Computed values

| formula | space group | functional | lattice constant a [Å] | length of lattice vector b [Å] | unit cell dimension c [Å] | calculated density [g/cm³] | mean nearest-neighbor separation [Å] | β (conventional cell) [°] |
|---|---|---|---|---|---|---|---|---|
| monoclinic AlInGaN3 | C2/m | DFT (PBEsol) | 15.92 | 3.045 | 5.295 | 6.955 | 2.106 | 109.4 |